Computed values

Within r2SCAN+rVV10, the reaction Hf(NMe2)4 → C8H23HfN4* + H* (by C-H scission, on the surface's metal atoms; Hf(NMe2)4 = tetrakis(dimethylamido)hafnium) at a full inhibitor layer of (dimethylamino)trimethylsilane (bound by SiMe3(NMe2) → SiC5H14N* + ½ H2; 1.9 per nm²), less one molecule per cell, on bare c-TaN(100) (distorted) (1.54 nm² periodic slab model) (remark: the ideal slab's distortion is peculiar to this cell) is found to have a Bader partial charge on the reacting C atom in the transition-state structure of 0.10 e and a Bader partial charge on the reacting H atom in the transition-state structure of -0.20 e.